Computed values

Compound & Symmetry & Theory & Result \\
\hline
CaGa6 & P4/mmm & DFT (r2SCAN) & smallest gallium–gallium separation d$_{min}$ 2.45 Å; d$_{NN}$(Ca–Ga) 3.25 Å \\
Sr$_2$MgF$_6$ & P2$_1$/c & DFT (r2SCAN) & d$_{NN}$(Mg–F) 1.94 Å; d$_{NN}$(Sr–F) 2.43 Å \\
BaAu2Ge2 & I4/mmm & DFT (r2SCAN) & d$_{NN}$(Au–Ge) 2.63 Å; d$_{NN}$(Ba–Ge) 3.55 Å \\
Ca$_3$Pd$_7$In$_2$ & R$\bar{3}$m & DFT (r2SCAN) & smallest palladium–palladium separation d$_{min}$ 2.69 Å; d$_{NN}$(Pd–In) 2.70 Å; d$_{NN}$(Ca–Pd) 3.17 Å; d$_{NN}$(Ca–In) 3.25 Å \\
Bi$_2$MnSe$_4$ & Fd$\bar{3}$m & r2SCAN+rVV10 & d$_{NN}$(Mn–Se) 2.54 Å; d$_{NN}$(Bi–Se) 2.93 Å \\
CaAg$_2$Au$_4$Ge & R$\bar{3}$m & DFT (r2SCAN) & d$_{NN}$(Au–Ge) 2.61 Å; d$_{NN}$(Ag–Au) 2.80 Å; d$_{NN}$(Ca–Au) 3.01 Å \\
Ba$_2$Sr$_2$Ag$_3$ & C2/m & DFT (r2SCAN) & smallest silver–silver separation d$_{min}$ 2.82 Å; d$_{NN}$(Sr–Ag) 3.18 Å; d$_{NN}$(Ba–Ag) 3.41 Å \\
CeGaSn2Cl8 & P-1 & r2SCAN+U & d$_{NN}$(Sn–Cl) 2.54 Å; d$_{NN}$(Ce–Cl) 2.77 Å; d$_{NN}$(Ga–Cl) 2.96 Å \\
BaPd$_4$In$_2$ & I4/mcm & DFT (r2SCAN) & d$_{NN}$(Pd–In) 2.78 Å; d$_{NN}$(Ba–Pd) 3.27 Å \\
YCuSe$_2$ & P2$_1$/c & DFT (r2SCAN) & d$_{NN}$(Cu–Se) 2.43 Å; d$_{NN}$(Y–Se) 2.87 Å \\
Cs$_2$NpO$_2$F$_4$ & C2/m & DFT (r2SCAN) & d$_{NN}$(Np–O) 1.79 Å; d$_{NN}$(Np–F) 2.18 Å; d$_{NN}$(Cs–F) 3.07 Å \\
C$_{12}$H$_8$Cl$_2$N$_2$Pb & C2/c & r2SCAN+rVV10 & d$_{NN}$(H–C) 1.08 Å; d$_{NN}$(N–C) 1.33 Å; smallest carbon–carbon separation d$_{min}$ 1.36 Å; d$_{NN}$(N–Pb) 2.52 Å; d$_{NN}$(H–Cl) 2.57 Å \\